First-principles data

Task: estimate the DFT (r2SCAN) result for Os on Si's site in Ti5Si3 (space group P63/mcm).
Answer: magnetic moment on the Os atom 0 μ_B, relaxation volume 2.9 Å³, shortest osmium-titanium distance 2.61 Å and shortest osmium-silicon distance 2.82 Å

Q: What does DFT (r2SCAN) give for Sb on the Ga site (Sb_Ga) in GaSb (minimum-energy configuration at every charge state) (remark: not checked against measurements)?
A: The isotropic elastic dipole in charge state +1 with the Fermi level at the VBM (positive for lattice expansion) is 7.5 eV.

Q: What does DFT (r2SCAN) give for Ti migration by the vacancy mechanism in NbSi2 (space group P6222) (on Nb's site, paired with a vacancy of Nb)?
A: The QTAIM (Bader) net atomic charge of Ti at the saddle point is 1.28 e, the Ti magnetic moment at the saddle point is 0 μ_B, the relaxation volume ΔV_rel at the transition state is 3.4 Å³, the shortest Ti-Si interatomic distance at the saddle point is 2.58 Å and the shortest Ti-Nb interatomic distance at the saddle point is 3.19 Å.

Task: estimate the hybrid DFT (HSE06) result for a Te–C defect pair (Te_Si–C_i) in Si (minimum-energy configuration at every charge state).
Answer: change in charged-state formation energy at EF = VBM, q = +2, hydrostatic ΔV/V = -1.5% 175 meV, change in charged-state formation energy at EF = VBM, q = +2, hydrostatic ΔV/V = +1.5% -173 meV, formation energy shift for q = +2 at EF = EV under -2% in-plane biaxial strain on (001), energetically preferred orientation 210 meV, formation energy shift for q = +2 at EF = EV under +2% in-plane biaxial strain on (001), energetically preferred orientation -209 meV, formation enthalpy change of the defect in charge state +2 with uniaxial loading along [110] to -1% strain, preferred orientation, Fermi energy at the valence-band edge 116 meV and formation enthalpy change of the defect in charge state +2 with uniaxial loading along [110] to +1% strain, preferred orientation, Fermi energy at the valence-band edge -86 meV

Q: What does harmonic transition-state theory on r2SCAN+rVV10//rev-vdW-DF2 give for the conversion of Ir(acac)(CO)2* to co-adsorbed Ir(CO)2* and acac* on Ir(211) covered beforehand with 7.7 CO per nm² (1.82 nm² cell, acac: acetylacetonate) (remark: the same calculation in rev-vdW-DF2 missed its lab check on clean surfaces' barriers; an adsorbed state may be short-lived; it may split as it lands; may be too fast, as any rise to the separated fragments isn't counted)?
A: The log10 of the rate constant of the forward reaction in s⁻¹ at 200 °C is 11.0, the log10 of the rate constant of the forward reaction in s⁻¹ at 300 °C is 11.5 and the log10 of the rate constant of the forward reaction in s⁻¹ at 400 °C is 11.8.

Task: estimate the ωB97M-V/SMD//B3LYP-D4 with no outer waters result for the aqueous conversion of [Ce(C6H5O7)(OH)(H2O)4]⁻ (distorted dodecahedral, doublet, ligand bound by 1 alcohol OH and 2 carboxyl O, protonated at coordinated alcohol O) to [Ce(C6H5O7)(OH)(H2O)3]⁻ (pentagonal bipyramidal, doublet, ligand bound by 1 alcohol OH and 2 carboxyl O, protonated at coordinated alcohol O) (balanced by liquid water; ligand, in any protonation state: citrate) (remark: not checked against measurements).
Answer: ΔG°(25 °C) -7.7 kJ mol⁻¹

Task: estimate the DFT-PBEsol result for an ordered alloy with copper at a site fraction x = 1/8 on the titanium sublattice of NTi (space group Fm-3m) (Ti7CuN8 (R3m), uncharged cell).
Answer: average lattice parameter a referred to the host unit cell 4.214 Å, averaged lattice parameter α (host-cell basis) 90.07 °, mean cell angle β of the host's cell 90.07 ° and γ, host cell mean 89.93 °

Q: What does RPBE-D3//r2SCAN+rVV10 give for N2 adsorbed on Ge(100)-(2×1), with one Cl on each dimer atom (coverage 0.78 per nm², intact) (remark: not checked against measurements)?
A: The Ead (negative values indicate attraction to the surface) is -0.10 eV.